Q: What does r2SCAN give for B4 Ba1 Ni6 (P-3m1)?
A: The lightness (L*) is 74, the color coordinate a* is -1, the CIE 1976 b* coordinate is 6 and the CIELAB chroma C* is 6.